Simulation summary

BiCo₄Mn₄Sb₃ in P4̄3m by AM05 => calculated band-gap energy 0.0 eV